{"compound": "LiAgO2", "space_group": "Cmme", "method": "r2SCAN", "density ρ [g/cc]": 5.42, "formation energy with respect to competing phases [meV per atom]": 40, "E_coh per atom [eV/atom]": 3.39}
{"compound": "zinc-blende BeS", "space_group": "F-43m", "method": "r2SCAN", "density ρ [g/cc]": 2.36, "E_coh per atom [eV/atom]": 4.60, "experiment": "density 2.37 g/cm³ (cubic, theoretical density), cohesive energy 200.8 kcal/mol, or 4.354 eV per atom (zincblende)"}
{"compound": "LuTcO5", "space_group": "I-4", "method": "r²SCAN+rVV10", "density ρ [g/cc]": 5.42, "formation energy with respect to competing phases [meV per atom]": 138, "E_coh per atom [eV/atom]": 5.83}
{"compound": "GaTeCl", "space_group": "Pnnm", "method": "vdW-DF-cx", "density ρ [g/cc]": 4.52, "formation energy with respect to competing phases [meV per atom]": -40, "experiment": "GaTeCl (phase not stated): density 4.17 g/cm³"}